First-principles data

Crystal; Symmetry; Case; Functional; Remark; Result
a regular Si-Si bond with added Cl near the interface of SiO2 on Si(001) (model 2); -; 1.9 Å into the Si from interface 1; HISS; "one site in one model; a lower state of another sort isn't counted; not checked against measurements"; detachment energy of chlorine as a free atom, with the charge state staying at 0 1.19 eV
SiMe3(NMe2) adsorbed on 4H-SiC(0001), with one OH on each top Si atom; -; intact molecule, surface coverage 1.02 nm^-2; r2SCAN+rVV10; an idealized termination; "Bader net charge on the adsorbed molecule or its fragments 0.05 e; adsorption-induced vacuum level shift -0.38 eV"
HBr-mediated Ga–As bond scission in the GaAs model cluster Ga(OH)2(H2O)-AsH2 in water; -; 3 additional explicit water molecules, 1 M preassociated etchant, incoming ligand binds to the metal first; ωB97M-V/SMD//B3LYP-D4; "this method missed its lab check; includes the metal's uptake of water; the metal may hold too few waters"; "electronic energy of the reactant complex relative to the isolated reactants -99.2 kJ mol⁻¹; electronic energy of TS1 (Ga–Br bond formation) relative to the isolated reactants -83.8 kJ mol⁻¹; electronic energy ΔE of intermediate 1 (bond unbroken, new ligand other than H₂O on the metal centre) with respect to the free reactants -108.1 kJ mol⁻¹; electronic energy of the second transition state (hydrogen transfer) with respect to the isolated reactants -23.4 kJ mol⁻¹; electronic energy of IM2 (uncleaved, with a new non-water group attached to the metal) relative to the sum of the isolated reactant energies -59.0 kJ mol⁻¹; ΔE(TS3, Ga–As cleavage) relative to isolated reactants -73.6 kJ mol⁻¹"
Sc/Nb co-substituted Pca2₁ HfO2 (Sc on 6.25% of cation sites, Nb on 6.25% of cation sites); -; stress-free, single Hf28Sc2Nb2O64 special quasirandom structure, collective polarization reversal through the Pbcm intermediate with oxygen crossing the cation planes; HSE06 on r2SCAN+rVV10 geometries; not checked against measurements; polarization reversal barrier 186.0 meV per formula unit
gas-phase dissociative ionization e⁻ + MoCp2(NH2) → MoCp2⁺ + NH2 + 2 e⁻; -; -; PBE0-D3(BJ)//ωB97X-D3(BJ); not checked against measurements; 0 K thermochemical limit for the reaction 8.05 eV
NH2/NH-terminated amorphous Si3N4 (4.3 NH2/nm², 4.3 NH/nm²); -; "dicarbonyl(cyclopentadienyl)(ethyl)ruthenium adsorbed on a full inhibitor layer of acetylacetone (enol) (bound by Hacac + NH2* → C5H7O2* + NH3; 3.4 per nm²), less one molecule per cell,, lateral cell area 1.16 nm², under 10 Pa of gas"; transition-state theory on HSE06-D3(BJ)//r2SCAN+rVV10; "not checked against measurements; one patch of a glass that a learned potential made; the slab has a lower form; with estimated vibrations"; lg θeq for molecular adsorption at 250 °C, with no reactions considered -7.3
formation of [Si(C7H4O3)(OH)3]⁻ and H2O from [SiO(OH)3]⁻ and C7H6O3 in aqueous media; -; ligand, in any protonation state: salicylate; PBE0-D3(BJ)/SMD//B3LYP-D4 with 12 explicit outer waters; not checked against measurements, and ωB97M-V/SMD's mean absolute error on binding constants is 1.8 log units; decimal logarithm of the equilibrium constant K at 25 °C -0.1
monoclinic HfO2; No. 14; point defect Hf_i, charge +1, spin 1/2, about C1 symmetry, nucleus: Hf with 7 O at 2.11 to 2.26 Å and 1 Hf at 2.72 Å, 2.72 Å from the atom with the most spin; DFT-HSE06; "hardly checked against measurements for such a metal; the orbital term is left out, and may be large; the isotropic part lacks core polarization"; "isotropic component of the ¹⁷⁷Hf hyperfine tensor 82.7 MHz; ¹⁷⁷Hf anisotropic hyperfine parameter b (A∥ = a + 2b) 12.6 MHz"
Y_ad on free-standing ML InSe; -; -; dielectric-dependent range-separated hybrid r2SCAN; such values missed their lab check; "trap level Et − Ev (2+/1+) 0.61 eV; trap depth Ec − Et (2+/1+) 2.57 eV; Fermi-level position of the +2/+1 charge-state transition, with the vacuum level as zero -6.33 eV"
TiO2:Sn (rutile, 4 Sn_Ti in 8 f.u.); -; SG Cm, 1 SQS cell, unstressed, ideal-rutile axes a ≤ b; DFT-PBEsol; "not checked against measurements; undoped rutile TiO2 comes out much too soft; includes local shifts around the defects"; "mean polar displacement Δ_Ti along a 0.056 angstrom; avg. Ti polar shift ∥ b 0.056 angstrom; average polar shift of Ti in the c direction 0.006 angstrom"
a-Al2O3 with a surface OH coverage of 7.2 per nm²; -; "reaction O-H* + MoCl5 → O-MoCl4* + HCl at a full inhibitor layer of 1,2,4-triazole (bound by triazole + OH* → C2H2N3* + H2O; 2.7 per nm²), lateral cell area 1.11 nm², under 10 Pa of gas"; transition-state theory on r2SCAN+rVV10; "not checked against measurements; one patch of a glass that a learned potential made; the slab has a lower form; with estimated vibrations"; "base-10 logarithm of the per-site net rate in s⁻¹ at 250 °C, assuming no competing reactions 0.8; base-10 logarithm of the per-site net rate in s⁻¹ at 400 °C, assuming no competing reactions 2.5; base-10 logarithm of the per-site net rate in s⁻¹ at 550 °C, assuming no competing reactions 2.0"
a-InZnO (In:Zn = 1:5); -; "O atom (bonded to 4 Zn; 3.58 Å from the defect) at an O vacancy holding two H (charge +2; as one H on metal and a hydroxyl; the missing O was bonded to 1 In and 3 Zn; nearest metals Zn at 1.9 Å, Zn at 2.2 Å, In at 2.3 Å, Zn at 2.8 Å and Zn at 3.1 Å)"; LAK on r2SCAN geometries; "such values missed their lab check; a learned potential made the glass"; NQCC C_Q for ¹⁷O -2.93 MHz